Q: What does r²SCAN give for monoclinic P21/c HfO2 co-doped with Al (6.25%) and Nb (6.25%) on the cation sublattice (stress-free, Hf28Al2Nb2O64 SQS supercell, one configuration) (remark: not checked against measurements)?
A: The shortest edge of the pseudocubic cell is 5.086 Å, the middle edge of the pseudocubic cell is 5.125 Å and the longest edge of the pseudocubic cell is 5.298 Å.

Q: What does GGA-PBEsol give for HfO2 in the monoclinic P21/c structure, Sc content 6.25% of cation sites, oxygen-vacancy content 1.56% compensating and 3.12% uncompensated, per oxygen site (stress-free, Hf30Sc2O61 SQS supercell, one configuration) (remark: not checked against measurements)?
A: The shortest edge of the pseudocubic cell is 5.096 Å, the middle edge of the pseudocubic cell is 5.166 Å and the longest edge of the pseudocubic cell is 5.254 Å.

Task: estimate the GGA-PBEsol result for the P21/c monoclinic phase of HfO2 with Mn dopants at 3.12% of cation sites and charge-neutralizing O vacancies at 1.56% of sites (stress-free, Hf31MnO63 SQS supercell, one configuration) (remark: not checked against measurements).
Answer: shortest edge of the pseudocubic cell 5.102 Å, middle edge of the pseudocubic cell 5.171 Å and longest edge of the pseudocubic cell 5.274 Å

Q: What does GGA-PBEsol give for Ti-doped m-HfO2 (P21/c), 6.25 cat% Ti (+2% biaxial strain relative to the polar phase's (001) plane, lowest-energy orientation for this phase, one Hf30Ti2O64 SQS cell) (remark: not checked against measurements)?
A: The shortest edge of the pseudocubic cell is 5.097 Å, the middle edge of the pseudocubic cell is 5.098 Å and the longest edge of the pseudocubic cell is 5.323 Å.

Q: What does GGA-PBEsol give for antipolar orthorhombic (Pbca) ZrO2 with Ca on 6.25% of the cation sites and compensating vacancies on 3.12% of the O sites (stress-free, one quasi-random Zr30Ca2O62 cell) (remark: not checked against measurements)?
A: The shortest edge of the pseudocubic cell is 5.023 Å, the middle edge of the pseudocubic cell is 5.111 Å and the longest edge of the pseudocubic cell is 5.262 Å.

Task: estimate the DFT-LDA result for antipolar orthorhombic (Pbca) ZrO2 with La on 3.12% of the cation sites, Ga on 3.12% of the cation sites and compensating vacancies on 1.56% of the O sites (stress-free, one quasi-random Zr30LaGaO63 cell) (remark: not checked against measurements).
Answer: shortest edge of the pseudocubic cell 4.990 Å, middle edge of the pseudocubic cell 5.043 Å and longest edge of the pseudocubic cell 5.207 Å

Q: What does r2SCAN+rVV10 give for Ge-alloyed polar Pca2₁ ZrO2 with Ge on 6.25% of cation sites (-1% biaxial strain relative to the polar phase's (111) plane, lowest-energy orientation for this phase, one Zr30Ge2O64 SQS cell) (remark: not checked against measurements)?
A: The shortest edge of the pseudocubic cell is 5.023 Å, the middle edge of the pseudocubic cell is 5.041 Å and the longest edge of the pseudocubic cell is 5.284 Å.

Task: estimate the GGA-PBEsol result for antipolar orthorhombic (Pbca) HfO2 with Mo on 6.25% of the cation sites and compensating vacancies on 3.12% of the cation sites (stress-free, one quasi-random Hf29Mo2O64 cell) (remark: not checked against measurements).
Answer: shortest edge of the pseudocubic cell 4.973 Å, middle edge of the pseudocubic cell 5.038 Å and longest edge of the pseudocubic cell 5.206 Å

Q: What does DFT-LDA give for the P21/c monoclinic phase of HfO2 with Al dopants at 6.25% of cation sites and charge-neutralizing O vacancies at 1.56% of sites (-2% biaxial strain relative to the polar phase's (111) plane, lowest-energy orientation for this phase, one Hf30Al2O63 SQS cell) (remark: not checked against measurements; the monoclinic phase is strongly distorted)?
A: The shortest edge of the pseudocubic cell is 4.959 Å, the middle edge of the pseudocubic cell is 5.091 Å and the longest edge of the pseudocubic cell is 5.256 Å.

Task: estimate the DFT-LDA result for antipolar orthorhombic ZrO2 (space group Pbca) in which silicon substitutes for 12.5% of the cations by filling consecutive cation layers one at a time (layers normal to b of the polar phase) (relaxed lattice, Zr28Si4O64 simulation cell) (remark: not checked against measurements).
Answer: shortest edge of the pseudocubic cell 4.924 Å, middle edge of the pseudocubic cell 5.031 Å and longest edge of the pseudocubic cell 5.152 Å

Q: What does GGA-PBEsol give for monoclinic P21/c ZrO2 co-doped with Zn (3.12%) and W (3.12%) on the cation sublattice (stress-free, Zr30ZnWO64 SQS supercell, one configuration) (remark: not checked against measurements)?
A: The shortest edge of the pseudocubic cell is 5.119 Å, the middle edge of the pseudocubic cell is 5.198 Å and the longest edge of the pseudocubic cell is 5.289 Å.

Q: What does r2SCAN+rVV10 give for tetragonal (P42/nmc) ZrO2 with Al on 12.5% of the cation sites and Ta on 12.5% of the cation sites (stress-free, one quasi-random Zr24Al4Ta4O64 cell) (remark: not checked against measurements; the tetragonal cell is distorted, and is tetragonal only on average)?
A: The shortest edge of the pseudocubic cell is 5.007 Å, the middle edge of the pseudocubic cell is 5.038 Å and the longest edge of the pseudocubic cell is 5.252 Å.